Calculated properties

Calculations on a random distribution of nitrogen vacancies in ZrN (zirconium(III) nitride) (Fm-3m) (12.0 defects per 100 lattice sites, i.e. 24% of the N sublattice) with PBEsol yield an rms displacement u_rms of atoms from their lattice sites of 0.05 Å and a largest principal strain against the perfect crystal at equal volume (in any cell, uncertain by up to 2 points) of 0.2 %.
Calculations on a random distribution of interstitial boron in W (wolfram) (Im-3m) (concentration of 3.0 per 100 host sites) with PBEsol yield an rms displacement u_rms of atoms from their lattice sites of 0.11 Å, a largest principal strain against the perfect crystal at equal volume (in any cell, uncertain by up to 2 points) of 0.6 % and an average number of W neighbors per interstitial atom of 6.
Calculations on a random distribution of silicon vacancies in Ni2Si (dinickel silicide) (Pnma) (3.1 defects per 100 lattice sites, i.e. 9% of the Si sublattice) with PBEsol yield an rms displacement u_rms of atoms from their lattice sites of 0.07 Å and a largest principal strain against the perfect crystal at equal volume (in any cell, uncertain by up to 2 points) of 0.5 %.
With PBEsol, we obtain for randomly distributed C_Si substitutional defects in CoSi (cobalt monosilicide) (P213) (6.2 defects per 100 lattice sites, i.e. 12% of the Si sublattice) an rms displacement u_rms of atoms from their lattice sites of 0.17 Å and a largest principal strain against the perfect crystal at equal volume (in any cell, uncertain by up to 2 points) of 0.8 %.
Calculations on randomly placed interstitial N atoms in WSi2 (I4/mmm) (3.2 per 100 lattice sites) with PBEsol yield an rms displacement u_rms of atoms from their lattice sites of 0.09 Å, a largest principal strain against the perfect crystal at equal volume (in any cell, uncertain by up to 2 points) of 0.9 %, an average number of Si neighbors per interstitial atom of 2.2 and an average number of W neighbors per interstitial atom of 2.
Calculations on randomly distributed W_Al substitutional defects in Al5 W1 (P6322) (6.2 defects per 100 lattice sites, i.e. 8% of the Al sublattice) with PBEsol yield an rms displacement u_rms of atoms from their lattice sites of 0.08 Å and a largest principal strain against the perfect crystal at equal volume (in any cell, uncertain by up to 2 points) of 1.0 %.
Calculations on antisite disorder in Al3Ti (I4/mmm) (D022 structure, long-range order parameter 0.00, where 1 is ordered and 0 random) with PBEsol (remark: a cell changed shape, which a film might not allow) yield an rms displacement u_rms of atoms from their lattice sites of 0.08 Å and a largest principal strain against the perfect crystal at equal volume (in any cell, uncertain by up to 2 points) of 7.6 %.
With PBEsol, we obtain for anti-site disordering in TiSi (titanium monosilicide) (Pnma) (long-range atomic order 0.90, ordered limit 1, random limit 0) an rms displacement u_rms of atoms from their lattice sites of 0.19 Å and a largest principal strain against the perfect crystal at equal volume (in any cell, uncertain by up to 2 points) of 1.4 %.
With PBEsol, we obtain for randomly distributed Sc_Al substitutional defects in Al3Sc (scandium trialuminide) (Pm-3m) (2.9 defects per 100 lattice sites, i.e. 4% of the Al sublattice) an rms displacement u_rms of atoms from their lattice sites of 0.04 Å and a largest principal strain against the perfect crystal at equal volume (in any cell, uncertain by up to 2 points) of 0.1 %.
With PBEsol, we obtain for randomly placed Ti vacancies in TiC (Fm-3m) (5.8 per 100 lattice sites, or 12% of the Ti sites) (remark: many defects may have changed form on relaxing; some light atoms bonded to each other) an rms displacement u_rms of atoms from their lattice sites of 0.25 Å and a largest principal strain against the perfect crystal at equal volume (in any cell, uncertain by up to 2 points) of 0.4 %.
Calculations on randomly distributed Pd_Si substitutional defects in Pd2Si (dipalladium silicide) (P-62m) (3.2 defects per 100 lattice sites, i.e. 10% of the Si sublattice) with PBEsol (remark: part may come from the host's own distortion; many defects may have changed form on relaxing) yield an rms displacement u_rms of atoms from their lattice sites of 0.28 Å and a largest principal strain against the perfect crystal at equal volume (in any cell, uncertain by up to 2 points) of 1.3 %.
With PBEsol, we obtain for randomly placed Ni vacancies in NiSi (Pnma) (12.0 per 100 lattice sites, or 24% of the Ni sites) (remark: a cell changed shape, which a film might not allow) an rms displacement u_rms of atoms from their lattice sites of 0.24 Å and a largest principal strain against the perfect crystal at equal volume (in any cell, uncertain by up to 2 points) of 6.3 %.